First-principles data

Compound & Case & Theory & Remark & Result \\
\hline
N vacancy near the interface of a Si$_{3}$N$_{4}$ layer on the polar faces of GaN & d = 3.3 Å from interface 2 into GaN, (000$\bar{1}$) N-face of GaN abutting Si$_{3}$N$_{4}$, NN: 4 Ga & HSE06 hybrid DFT & one site in one model; this method missed its lab check & Fermi level position above the GaN VBM where the stable charge state changes between +3 and +1 0.66 eV; (+3/+1) charge transition level below the CBM of GaN 2.55 eV; (+3/+1) charge transition level above the VBM of amorphous Si$_{3}$N$_{4}$ 0.39 eV; trap depth below the conduction band of amorphous Si$_{3}$N$_{4}$, +3/+1 transition 4.05 eV; Fermi level position above the GaN VBM where the stable charge state changes between +1 and 0 2.91 eV; (+1/0) charge transition level below the CBM of GaN 0.30 eV \\
three-Ga-backed N dangling-bond trap near the SiO$_2$-on-GaN(1$\bar{1}$00) interface & 0.9 Å deep in GaN, measured from interface 2 & r2SCAN meta-GGA & one site in one model; the same calculation in HSE06 failed its lab check on Si and SiC & Fermi level position above the GaN VBM where the stable charge state changes between 0 and -1 0.93 eV \\